DFT results

α-cristobalite SiO2(101) with 4.9 single silanols per nm², band of the skeletal bend at CH bonded to two C and O (mixed with the skeletal bend at Al bonded to C and three O; rock of CH3 bonded to C; one mode per cell) at the reacting site after the step O-SiMe3* + AlMe2(OiPr) → O-AlMe(OiPr)* + SiMe4 (earlier: SiMe3(NMe2) binds at O-H and loses NMe2 as HNMe2), 1.6 nm² cell by r²SCAN+rVV10 (remark: the product may have lower forms) -> relative contribution of the named vibration to the band 38 %